DFT results

rutile TiO$_{2}$ ((101) film at +0.5% biaxial strain, space group P21/c, the ideal rutile cell's axes) was studied in LDA (remark: not checked against measurements), where its lattice constant a equals 4.562 Å, its lattice constant b equals 4.574 Å, its lattice constant c equals 2.916 Å, its volume per formula unit equals 30.42 Å³ and its largest deviation of a cell angle from 90° equals 0.5 degrees.

wurtzite GaN with Sr on 25% of the cation sites and Ge on 25% of the cation sites (stress-free, one quasi-random Ga24Sr12Ge12N48 cell) was studied in r²SCAN (remark: not checked against measurements), where its lattice constant a equals 3.397 Å and its lattice constant c equals 5.367 Å.

h-BN-like AlN with 25% Sc substitution on the cation sublattice, layers constrained to be planar (lattice-matched in plane to wurtzite (0001), biaxially strained by -2%, one SQS supercell (Al$_{36}$Sc$_{12}$N$_{48}$)) was studied in r2SCAN+rVV10 (remark: not checked against measurements), where its lattice constant a equals 3.156 Å and its lattice constant c equals 4.569 Å.

Zr2Ag (I4/mmm) was studied in GGA-PBEsol, where its lattice constant a equals 3.205 Å and its lattice constant c equals 12.007 Å. In experiments on Zr2Ag (I4/mmm), a = 3.246, c = 12.004 Å (MoSi2 type).

Within GGA-PBEsol, polar orthorhombic (Pca21) Hf0.5Zr0.5O2 with La on 12.5% of the cation sites, Ce on 6.25% of the cation sites and compensating vacancies on 3.12% of the O sites (stress-free, one quasi-random Hf13Zr13La4Ce2O62 cell) (remark: not checked against measurements; the polar phase is strongly distorted) is found to have a lattice constant a of 5.263 Å, a lattice constant b of 5.160 Å and a lattice constant c of 5.163 Å.

polar orthorhombic (Pca21) ZrO2 with Ba on 3.12% of the cation sites and compensating vacancies on 1.56% of the O sites ((111) film at 0% biaxial strain, one quasi-random Zr31BaO63 cell) was studied in r2SCAN+rVV10 (remark: not checked against measurements), where its lattice constant a equals 5.291 Å, its lattice constant b equals 5.063 Å and its lattice constant c equals 5.106 Å.

anatase TiO$_{2}$ co-doped with 1 Gd on Ti and 1 F on O sites per 8 formula units (lowest in energy of the configurations sampled, Cm structure relaxed to zero stress, undistorted anatase axes a ≤ b) was studied in r2SCAN+rVV10 (remark: not checked against measurements), where its lattice constant a equals 3.772 Å, its lattice constant b equals 3.806 Å, its lattice constant c equals 10.113 Å, its volume per formula unit equals 36.30 Å³ and its largest deviation of a cell angle from 90° equals 1.0 degrees.

Within LDA, perovskite GdAlO3 (stress-free, space group Pnma, pseudocubic axes a ≤ b ≤ c) (remark: this method missed its lab check) is found to have a lattice constant a of 3.673 Å, a lattice constant b of 3.687 Å, a lattice constant c of 3.687 Å and a volume per formula unit of 49.93 Å³.